| formula | case | theory | remark | log10 of the uptake rate ratio of Cu(111) to SiO2 at 150 °C | log10 of the uptake rate ratio of Cu(111) to SiO2 at 250 °C |
|---|---|---|---|---|---|
| bare Cu(111) surface relative to amorphous SiO2 with 4.1 OH nm⁻² | initial uptake of dicarbonyl(methylcyclopentadienyl)(nitrosyl)molybdenum with no inhibitor, gas-phase precursor at a pressure of 10 Pa | transition-state theory on r2SCAN+rVV10 (no better than guessing on published processes) | this method missed its lab check on sticking probabilities; first steps on ideal surfaces, not a film's selectivity; one patch of a glass that a learned potential made; the slab has a lower form; this approach missed its lab check on selectivity | 13.4 | 11.2 |